First-principles data

Q: What does RPBE ΔSCF on r²SCAN+rVV10 geometries give for a C atom (bonded to N and 3 C) of intact adsorbed tBuNH2 on clean (111) surface of copper (adsorbed at a surface density of 1.14 × 10¹⁴ per cm²) (remark: not checked against measurements; the hole is probably overscreened in this small cell)?
A: The core-level C 1s binding-energy shift (relative to C bonded to N and 3 C in gaseous tBuNH2, after adding the adsorbate-free surface's work function) is -0.27 eV.

Task: estimate the PBEsol ΔSCF on r²SCAN+rVV10 geometries result for a C atom (bonded to O and Co, and to 2 Ru of the surface) of intact adsorbed Co(CO)3(NO) on bare Ru(0001) (coverage 0.99 per nm²) (remark: not checked against measurements; partly dissociated, with a bond stretched by over 18%).
Answer: C 1s BE shift (adsorbate-free surface WF added, ref. C bound to O and Co in Co(CO)3(NO) gas) -3.10 eV